Calculated properties

| compound | space group | system | theory | remark | quadrupole coupling eQVzz/h of ¹⁷O [MHz] | net spin on the atom (in its Voronoi cell) [electrons] |
|---|---|---|---|---|---|---|
| baddeleyite-type hafnium(IV) oxide | - | Mg_{Hf}-Cuᵢ, charge 0, spin 1/2, about C1 symmetry, nucleus: O with 1 Cu at 1.95 Å and 3 Hf at 2.14 to 2.22 Å, 1.95 Å from the atom with the most spin | r2SCAN on HSE06 geometries | - | -3.23 | 0.095 |
| α-aluminum(III) oxide | R3̄c, No. 167 | Ga_{Al}-Zn_{Al}, charge +1, spin 1, about C1 symmetry, nucleus: O with 2 Al at 1.85 to 1.94 Å, 1 Zn at 1.92 Å and 1 Ga at 2.08 Å, 2.86 Å from the atom with the most spin | r2SCAN on HSE06 geometries | HSE06, which gave the structure, may spread the hole too far | -4.91 | 0.184 |